Computed values

When hydrogen interstitial close to the amorphous HfO$_2$/amorphous InGaZnO$_4$ interface (1.8 Å inside a-HfO$_2$ from interface 1, coordinated by 1 O (q = +1) or by 1 In and 1 Zn (q = -1)) is calculated with r2SCAN (remark: one site in one model; shallow levels aren't counted), the charge state stable throughout the band gap of amorphous InGaZnO$_4$ is 1 e.

We ran r²SCAN+rVV10 on acetylacetone (enol) adsorbed on hydroxylated monoclinic HfO2(001), with 7.6 bridging OH per nm² (molecularly adsorbed at 0.95 per nm²) (remark: at best metastable, as a reacted form is lower in r2SCAN+rVV10) and found that its closest bonding distance of adsorbate O to surface Hf is 2.29 angstrom, its d$_{min}$(H···O) of O-H···O hydrogen bonds, adsorbate H to acceptor is 1.44 angstrom, its maximum change in C–O bond length upon adsorption is -0.018 angstrom, its maximum change in O–H bond length upon adsorption is 0.018 angstrom and its largest C-C bond length change, adsorbed minus free molecule is 0.011 angstrom.

When full-Heusler Ni$_2$TiSn (r2SCAN lattice parameters and atomic positions) is calculated with r²SCAN + Boltzmann transport with a constant mean free path (remark: this method missed its lab check; the lattice has imaginary phonons at 295 K in one or more functionals), the apparent charge-carrier density from the modulus of the mean Hall constant at 295 K is 2.09 ×10²² cm⁻³ and the Hall mobility at 295 K normalized to a 1 nm mean free path is 2.32 cm²/Vs.

When gaseous SnMe(CF3) (name: methyl(trifluoromethyl)tin) is calculated with ωB97M-V without VV10//ωB97X-D3(BJ), the electric dipole moment is 3.19 D.

When a surface Ga atom (bonded to 3 O; 2.5 Å below the adsorbate-free surface's top heavy atom) beside reacted Si2H6 (split into H3OSi (with O from the slab, with no bond to the surface) and SiH3 (on O)) on bare a-InGaZnO$_4$ surface (θ = 0.86 nm⁻²) is calculated with r²SCAN ΔSCF on r²SCAN+rVV10 geometries (remark: its lab check passed, but had no case like this; one small patch, and a learned potential made the glass; its calibration, in a metal, may not carry over; other products may be lower), the BE(Ga 2p3/2) relative to E$_{vac}$ of the surface prior to adsorption (single-line experimental calibration) is 1122.88 eV.

We ran rev-vdW-DF2 on I2 Zn1 (space group I4$_1$/acd) and found that its nearest I–Zn separation is 2.630 angstrom.

When TMA on Si(111) whose top Si atoms each carry one F (molecularly adsorbed at 0.87 per nm²) is calculated with RPBE-D3//r²SCAN+rVV10 (remark: not checked against measurements; an idealized termination; counts from the monomer, though the vapour can be largely dimers), the E$_{ad}$ (negative values indicate attraction to the surface) is -0.29 eV.

When an O atom (neighbours Ga at 1.86 Å (which has 5 O), Ga at 1.89 Å (3 O), Zn at 1.90 Å (4 O); 3.34 Å from the defect) at an O vacancy holding one H (charge 0; as H on metal; the missing O was bonded to 3 Ga; nearest metals Ga at 1.7 Å, Ga at 2.2 Å, Ga at 2.4 Å, Ga at 3.1 Å and Zn at 3.5 Å) in amorphous GaZnO_x (Ga/Zn = 5/1) is calculated with HSE06 on r²SCAN geometries (remark: not checked against measurements; a learned potential made the glass; this form is never the stable one in HSE06), the ¹⁷O Fermi contact term is -72.0 MHz, the principal ¹⁷O HFCC (smallest in magnitude) is -57.0 MHz, the ¹⁷O hyperfine principal value (intermediate in magnitude) is -57.0 MHz and the ¹⁷O HFC tensor principal value of greatest magnitude is -103 MHz.